Computed values

crystal	case	method	m_Mn, magnetic moment of the Mn solute [Bohr magnetons]
C54 TiSi₂ (131) twin boundary with Mn substituting for Si	areal solute density 2.74 atoms/nm², lattice parameters ordered a < b < c	DFT (PBEsol)	2.52
manganese at a coherent Σ3 (111)[11̄0] twin boundary in face-centered cubic iridium	replacing Ir, 5.21 solute atoms per nm²	DFT-LDA	2.08